compound, symmetry, functional, inelastic lifetime τ of 2 eV electrons in the G0W0 approximation [fs], inelastic mean free path of electrons at 2 eV from one-shot GW [nm], inelastic mean free path of electrons at 5 eV from one-shot GW [nm], G0W0 quasiparticle lifetime of holes 2 eV below the Fermi level [fs], G0W0 hole inelastic mean free path at 2 eV [nm]
PbTi₃, "P6₃/mmc, no. 194", G₀W₀@r²SCAN, 4.1, 0.5, 0.2, 3.8, 0.6
Nb₂ZrC₃, "Immm, no. 71", G₀W₀@r²SCAN, 7.8, 4.0, 1.2, 11.1, 8.2
Ba2Pd, Pnma, G₀W₀@r²SCAN, 2.5, 0.6, 0.3, 7.0, 0.7
Ta₅TiC₃, "C2/m, no. 12", G₀W₀@r²SCAN, 6.8, 1.9, 0.4, 8.3, 1.7